First-principles data

We ran binary-encounter-Bethe (BEB) theory on Hartree-Fock orbitals with an ωB97M-V threshold on gaseous TaCl5(NH3) (name: amminepentachlorotantalum) (remark: not checked against measurements; its ionization threshold is unsure; Hartree-Fock's electronic state may differ from DFT's) and found that its maximum total electron-impact ionization cross section is 21.4 Å² and its electron energy at the ionization cross section maximum is 74 eV.

We ran binary-encounter-Bethe (BEB) theory on Hartree-Fock orbitals with an ωB97M-V threshold on gaseous AuCl (name: gold monochloride) (remark: not checked against measurements; its ionization threshold is unsure; Hartree-Fock's electronic state may differ from DFT's) and found that its maximum total electron-impact ionization cross section is 9.53 Å² and its electron energy at the ionization cross section maximum is 72 eV.

When gaseous PH2I (name: iodophosphine) is calculated with binary-encounter-Bethe (BEB) theory on Hartree-Fock orbitals with an ωB97M-V threshold (remark: not checked against measurements), the maximum total electron-impact ionization cross section is 9.76 Å² and the electron energy at the ionization cross section maximum is 56 eV.

We ran binary-encounter-Bethe (BEB) theory on Hartree-Fock orbitals with an ωB97M-V threshold on gaseous MoF4 (name: molybdenum tetrafluoride) (remark: not checked against measurements; Hartree-Fock's electronic state may differ from DFT's) and found that its maximum total electron-impact ionization cross section is 7.47 Å² and its electron energy at the ionization cross section maximum is 120 eV.

We ran binary-encounter-Bethe (BEB) theory on Hartree-Fock orbitals with an ωB97M-V threshold on gaseous LaCl2 (name: lanthanum dichloride) (remark: not checked against measurements; Hartree-Fock's electronic state may differ from DFT's) and found that its maximum total electron-impact ionization cross section is 12.5 Å² and its electron energy at the ionization cross section maximum is 61 eV.

We ran binary-encounter-Bethe (BEB) theory on Hartree-Fock orbitals with an ωB97M-V threshold on gaseous In(OH)2 (name: dihydroxoindium) (remark: not checked against measurements) and found that its maximum total electron-impact ionization cross section is 7.48 Å² and its electron energy at the ionization cross section maximum is 92 eV.

When gaseous TiCl4(PMe3) (name: tetrachloro(trimethylphosphine)titanium) is calculated with binary-encounter-Bethe (BEB) theory on Hartree-Fock orbitals with an ωB97M-V threshold (remark: not checked against measurements; Hartree-Fock's electronic state may differ from DFT's), the maximum total electron-impact ionization cross section is 26.5 Å² and the electron energy at the ionization cross section maximum is 72 eV.

We ran binary-encounter-Bethe (BEB) theory on Hartree-Fock orbitals with an ωB97M-V threshold on gaseous Al(CH2tBu)Cl2 (name: dichloro(neopentyl)aluminium) (remark: not checked against measurements) and found that its maximum total electron-impact ionization cross section is 21.4 Å² and its electron energy at the ionization cross section maximum is 72 eV.